First-principles data

## half-Heusler YNiBi (F-43m), -1% biaxial strain in the (001) plane
TASK results
calculated smallest direct gap: 1.192 eV

## NiCd8 (I4/mmm)
MACE-MPA-0 (machine-learned potential) results
lowest optical phonon at the zone centre (negative if imaginary): 33.72 cm⁻¹

## Ti2Cu3 (I4/mmm), +1% biaxial strain in the (001) plane, other dimensions held
HISS results
remark: doubtful: the k-mesh, or the interpolation on it, may be too coarse
largest spin moment on one atom: 0.811 μB

## B6NP4As (P3m1)
WC results
remark: doubtful: it includes the strain energy of another functional's geometry
formation energy: -0.23 eV per atom